DFT results

We ran DFT-PBEsol on a 2D triangular Ti_15 cluster adsorbed on the (0001) facet of hexagonal titanium in P6_3/mmc (unreconstructed, monolayer-high, unfaulted stacking, 6×6 supercell, A-type step edges (square microfacets)) and found that its electron work function is 3.74 eV.
We ran RPBE on a pseudomorphic copper monolayer on platinum (111) (remark: the added element's arrangement is assumed) and found that its electron work function is 4.43 eV.
We ran RPBE on Al(111) with 25% of its top-layer atoms replaced by Ni (remark: the clean slab's structure differs between functionals; the added element's arrangement is assumed) and found that its electron work function is 3.95 eV.
When the (7 11 9) surface plane of cubic titanium nitride in Fm-3m (unreconstructed step, vicinal (111) with Ti-terminated terraces, second-lowest-energy edge in PBEsol at midway chemical potentials, least-coordinated atom Ti (2 neighbours), stoichiometric) is calculated with LDA on rescaled PBEsol geometries (remark: not checked against measurements), the electron work function is 4.30 eV.
When cubic nickel(221) surface in Fm-3m (off-cut from (111), not reconstructed) is calculated with DFT-PBEsol (remark: not checked against measurements), the electron work function is 4.87 eV. As measured, Ni (Fm-3m) has a work function of 5.15 eV (clean metal electrode).
We ran r2SCAN+rVV10 on rescaled PBEsol geometries on the (210) surface of Ir in Fm-3m (unreconstructed, vicinal to (110)) (remark: not checked against measurements) and found that its electron work function is 5.09 eV. As measured, Ir (fcc, Fm-3m) has a work function of 5 eV (single crystal, (210) face, field emission).
When hexagonal molybdenum monocarbide(0001) surface in P-6m2 (structure type: WC, slab: 16.9 Å, cell: 1×1 (relaxed), plane spacing at cut: 1.41 Å, terminations: Mo (one side) and C (other side)) is calculated with DFT (r2SCAN), the electron work function (on the side cut with Mo outermost) is 4.77 eV and the electron work function (on the side cut with C outermost) is 6.28 eV.
When the (100) surface of Cu3Sn in Pmmn (D0a structure, axes b < c < a, 16.4 Å slab, relaxed in the 1×1 cell, cut between atomic planes 1.35 Å apart, with Cu and Sn outermost on one side and Cu on the other) is calculated with DFT (r2SCAN), the electron work function (on the side cut with Cu and Sn outermost) is 4.34 eV and the electron work function (on the side cut with Cu outermost) is 4.50 eV.
When cleavage fracture on a (100) plane decorated with Mg_Mo substitutional defects in cubic molybdenum in Im-3m (1 Mg per 4 primitive in-plane unit cells (planar density 2.52 × 10¹⁴ cm⁻²), electrically neutral cell, cleaved between layers initially 1.58 Å apart, Mg on the relaxed fracture surface) is calculated with DFT (r2SCAN) (remark: r2SCAN probably overstates the clean faces' magnetism), the electron work function (of the face with Mg) is 3.67 eV.